Calculated properties

When tetragonal P42/nmc Hf$_{0.5}$Zr$_{0.5}$O$_{2}$ with Ge substituting 6.25% of the cations (epitaxial constraint: polar phase (001), biaxial strain +2%, orientation of lowest energy for this phase, 1 SQS, Hf$_{15}$Zr$_{15}$Ge$_{2}$O$_{64}$) is calculated with LDA (remark: the same calculation in r2SCAN+rVV10 missed its lab check; the tetragonal cell is distorted, and is tetragonal only on average), the ε$_{r}$^S (static, mean) is 22.5, the strain-clamped static relative permittivity normal to the film, fourfold axis perpendicular to the film normal is 25.4, the smallest principal static relative permittivity, strain-clamped is 18.4, the intermediate principal static κ at fixed strain is 23.6 and the largest principal static dielectric constant at fixed strain is 25.5.

We ran ωB97X-D3(BJ) on gaseous GeCl2(NH2)2⁻ (doublet, anion of: diaminodichlorogermane) and found that its zero-point energy is 1.474 eV.

We ran HSE06 on r²SCAN geometries on a Zn atom (neighbours O at 1.94, 2.10 and 2.13 Å; H at 1.68 Å; nearest metal Zn at 2.71 Å; 1.68 Å from the defect) at interstitial H (charge -1; as H on metal; nearest metals Zn at 1.7 Å, Zn at 2.0 Å, Zn at 2.2 Å, Zn at 3.0 Å and Ga at 3.2 Å) in amorphous Ga-Zn-O with Ga:Zn = 1:5 (remark: such values missed their lab check; a learned potential made the glass; usually not the lowest form at this charge) and found that its ⁶⁷Zn quadrupolar coupling constant C_Q is 24.9 MHz and its asymmetry parameter of the nuclear quadrupole interaction is 0.45.

We ran r²SCAN on HSE06 geometries on Fe at an interstitial site (Fe$_{\mathrm{i}}$) in monoclinic HfO$_{2}$ (charge +1, spin 3/2, about Ci symmetry, nucleus: Hf with 7 O at 2.03 to 2.26 Å, 4.68 Å from the atom with the most spin, mean of 2 alike) and found that its net spin within the atom's Voronoi cell is 0.002 electrons.

We ran BEEF-vdW on rescaled rev-vdW-DF2 geometries on O_Si in NiSi(010) (Ni/Si-terminated, site depth 5.0 Å) (unit cell with b < a < c, O leaves the site during geometry optimization) (remark: the same calculation in rev-vdW-DF2 missed its lab check on pure metals) and found that its E$_{f}$(O_Si) referenced to H$_{2}$O(g) − H$_{2}$(g) and solid Si is 2.99 eV.

We ran LAK on r²SCAN geometries on the nearest metal to an H on metal at an O vacancy holding one H (charge +1) in amorphous In-Ga-O with In:Ga = 1:1 (remark: such values missed their lab check, which had only other elements; a learned potential made the glass; some sites include a lasting rearrangement of the glass) and found that its average absolute ¹¹⁵In quadrupole coupling constant C_Q over 4 sites occupied by In is 238 MHz, its ¹¹⁵In quadrupole coupling e²qQ/h (C_Q), smallest magnitude among 4 sites occupied by In is 203 MHz, its largest absolute ¹¹⁵In quadrupole coupling constant C_Q among 4 sites where the atom is In is 282 MHz and its 1σ dispersion in the magnitude of C_Q (e²qQ/h) for ¹¹⁵In over 4 indium sites is 35 MHz.

When W(NtBu)2(NMe2)2 adsorbed on bare α-quartz SiO2(0001), closed by siloxane bridges (coverage 0.70 per nm², intact) is calculated with ωB97M-V//r²SCAN+rVV10 (remark: not checked against measurements), the electronic adsorption energy ΔE$_{ads}$, exothermic negative is -0.83 eV.

We ran r²SCAN on r²SCAN+rVV10 geometries on a freestanding Hf$_{0.5}$Zr$_{0.5}$O$_{2}$ membrane with (101) faces and 8 cation layers, derived from the polar oIII polymorph (Pca2_1) (polar axis c, Hf and Zr in alternate planes, at +3% biaxial strain, with 1 × (OH⁻ added on the positive face and H⁺ added on the negative face) per 39 Å² cell) (remark: not checked against measurements) and found that its bulk energy change from the unstrained monoclinic (P21/c) phase to the parent crystal at the slab's strain is 106.5 meV per cation.

When a surface Ti atom (bonded to 5 N, and to C of the adsorbate; 0.1 Å below the adsorbate-free surface's top heavy atom; one of 2 alike) beside the adsorbed product of the step RuCp2 → Ru(C5H5)* + C5H5* on pristine TiN (100) facet (surface concentration Γ = 0.86 nm⁻²) is calculated with r²SCAN+rVV10 (remark: the product may have lower forms), the smallest bond length d(Ti–N) is 2.05 angstrom, the length of the longest titanium–nitrogen bond is 2.13 angstrom and the bond length between surface Ti and adsorbate C is 2.69 angstrom.

We ran ωB97X-D3(BJ) on gaseous 4-MeOC6H4NH2 (name: 4-methoxyaniline) and found that its net charge on the NH$_{2}$ group from Hirshfeld population analysis is 0.03 e, its lowest Hirshfeld charge on any C atom not bonded to H is 0.02 e, its max. Hirshfeld charge per C atom bearing no H is 0.05 e, its lowest net Hirshfeld charge on any CH fragment is -0.02 e, its most positive Hirshfeld charge on a single CH group is -0.01 e and its net Hirshfeld charge on the O atom is -0.15 e.

When a Ga atom (with a share of the trapped electrons; neighbours O at 1.89, 1.91, 2.04 and 2.10 Å; nearest metal Ga at 2.45 Å; 2.42 Å from the defect) at interstitial H (charge -1; as a hydroxyl; nearest metals Ga at 2.4 Å, Zn at 2.7 Å, Ga at 2.9 Å, In at 3.1 Å and In at 3.2 Å) in amorphous In-Ga-Zn oxide (In:Ga:Zn = 1:3:2) is calculated with r²SCAN ΔSCF (remark: not checked against measurements; a learned potential made the glass; metals trap two of the electrons, and in HSE06 such forms are almost never as stable as charge +1; includes a lasting rearrangement of the glass; without the cell's charged background, about 0.2 eV higher per unit of positive charge), the XPS chemical shift ΔE$_{b}$ of the Ga 2p level relative to its mean in the defect-free film is -0.34 eV.

When W(CO)$_{6}$/β-Si$_{3}$N$_{4}$(0001) with 6.0 OH and 6.0 NH per nm² (associative (non-dissociative) adsorption at 0.67 nm⁻²) is calculated with ωB97M-V//r²SCAN+rVV10 (remark: not checked against measurements; the surface is metastable, as it has a lower form), the electronic adsorption energy ΔE$_{ads}$, exothermic negative is -0.71 eV.

When wurtzite GaN with a Sc cation site fraction of 50% and every dopant column along c fully occupied (stress-free Ga$_{24}$Sc$_{24}$N$_{48}$ supercell, coherent polarization reversal via the layered hexagonal structure) is calculated with r²SCAN, the ferroelectric polarization P$_{s}$ along c, half of the total reversal 2P_s is 104.3 μC/cm².

When dissociative ionization of gaseous Fe(CO)$_{4}$(NH$_{3}$) to Fe(CO)$_{4}$⁺ + NH$_{3}$ + 2e⁻ by electron impact is calculated with ωB97M-V//ωB97X-D3(BJ) (remark: not checked against measurements; far from the other functionals; the double hybrid and the other functionals disagree; a ground state's spin is unsure), the thermochemical threshold at 0 K is 7.83 eV.

When the gas-phase dissociative electron attachment e⁻ + GeMe3(vinyl) → GeMe2(vinyl) + CH3⁻ is calculated with r²SCAN-D4//ωB97X-D3(BJ) (remark: not checked against measurements), the thermochemical threshold at 0 K is 3.21 eV.

We ran scalar-relativistic r²SCAN on a single gas-phase pair of neutral Tc and Os atoms (lowest state identified, spin-unrestricted SCF) and found that its expectation value of S² at a separation of 0.35 Å is 1.76, its expectation value of S² at a separation of 0.4 Å is 3.77, its expectation value of S² at a separation of 0.45 Å is 8.75, its expectation value of S² at a separation of 0.5 Å is 8.75, its expectation value of S² at a separation of 0.6 Å is 8.75 and its expectation value of S² at a separation of 0.7 Å is 8.75.